Crystal  Space group  Method  Net magnetic moment [μB/atom]
ZnPdCoZr  F-43m  r²SCAN  0.00
HfSc7  Immm  r²SCAN  0.00
AuCuPdMn  I-4m2  r²SCAN  0.00
PtMnO4  P21/c  r2SCAN+U  0.00
FeLi5F8  Cmmm  r2SCAN+U  0.00
MoO2-type TcO2  -  r²SCAN  0.00
Nb2Ce5O12  C2/m  r2SCAN+U  0.00
InCrZrS3  Cmcm  r²SCAN  0.00
Cu3Pb3Sr3O8Cl  Pm  r2SCAN+rVV10  0.00
FeRbS2  C2/c  r2SCAN+rVV10  0.00
CuAgCs2F6  I4/mmm  r2SCAN+U  0.00
Ti6CoZn5  Immm  r²SCAN  0.00